Calculated properties

[BLYP] Zn3BeTeS3 (space group Cm) (remark: doubtful: it includes the strain energy of another functional's geometry): E_mix (ref. BeZn3Te4 and BeZn3S4, both I-42m) = 47.30 meV atom⁻¹